First-principles data

Task: estimate the r2SCAN result for C on O's site next to N on O's site in α-quartz SiO2 (P3221) (charge +1) (remark: such values missed their lab check).
Answer: initial-state O 1s core-level shift ΔE<sub>B</sub> with respect to the perfect crystal for the atom at 2.6 Å from the defect centre 1.27 eV, oxygen 1s initial-state chemical shift in binding energy, referenced to the perfect lattice and averaged over the 2 atoms in the lower-valued of 2 distinct sets lying 2.8 Å from the centre of the defect 1.06 eV, O 1s BE shift vs. defect-free bulk in the initial-state approximation (single atom 2.8 Å from the defect centre, higher-valued of 2 environments at this distance) 1.20 eV, initial-state O 1s ΔBE referenced to the defect-free host (1 atom, distance to defect center 3.1 Å, algebraic minimum over 2 nonequivalent sites at that distance) 1.08 eV, O 1s BE shift vs. defect-free bulk in the initial-state approximation (single atom 3.1 Å from the defect centre, higher-valued of 2 environments at this distance) 1.16 eV and initial-state O 1s core-level shift ΔE<sub>B</sub> with respect to the perfect crystal for the atom at 3.3 Å from the defect centre 1.25 eV

Q: What does r2SCAN give for an Ir-for-Hf substitution in monoclinic HfO<sub>2</sub> (q = -3) (remark: such values missed their lab check)?
A: The initial-state ΔE<sub>B</sub>(O 1s), defective minus perfect crystal, for a single atom 3.1 Å from the defect centre (highest signed value of 3 site types there) is -0.66 eV, the initial-state O 1s ΔBE referenced to the defect-free host (1 atom, distance to defect center 3.2 Å, algebraic minimum over 2 nonequivalent sites at that distance) is -1.35 eV, the O 1s BE shift vs. defect-free bulk in the initial-state approximation (single atom 3.2 Å from the defect centre, higher-valued of 2 environments at this distance) is -0.52 eV, the initial-state O 1s core-level shift ΔE<sub>B</sub> with respect to the perfect crystal for the atom at 3.5 Å from the defect centre is -0.54 eV and the initial-state O 1s core-level shift ΔE<sub>B</sub> with respect to the perfect crystal for the atom at 4.0 Å from the defect centre is -0.73 eV.

Task: estimate the r2SCAN result for a F-for-O substitution paired with a vacancy on the Al sublattice in α-Al<sub>2</sub>O<sub>3</sub> (q = -2) (remark: such values missed their lab check).
Answer: initial-state O 1s ΔBE referenced to the defect-free host (1 atom, distance to defect center 1.5 Å, algebraic minimum over 2 nonequivalent sites at that distance) -0.82 eV, O 1s BE shift vs. defect-free bulk in the initial-state approximation (single atom 1.5 Å from the defect centre, higher-valued of 2 environments at this distance) -0.73 eV, initial-state O 1s core-level shift ΔE<sub>B</sub> with respect to the perfect crystal for the atom at 2.1 Å from the defect centre -0.88 eV, initial-state O 1s core-level shift ΔE<sub>B</sub> with respect to the perfect crystal for the atom at 2.2 Å from the defect centre -0.82 eV, initial-state O 1s core-level shift (CLS) in binding energy vs. pristine bulk, mean over 2 atoms 2.6 Å from the defect centre -0.87 eV and initial-state O 1s core-level shift (CLS) in binding energy vs. pristine bulk, mean over 2 atoms 3.1 Å from the defect centre -1.67 eV